At the vdW-DF2 level, Li2TlAl (Fm-3m) shows a N(E) within ~0.2 eV of EF of 0.351 states/eV per atom, a G_Hill of 13.75 GPa, a Young's modulus E in the Hill approximation of 34.86 GPa, a C11 of 31.91 GPa, a C12 of 21.51 GPa and a C44 of 25.75 GPa.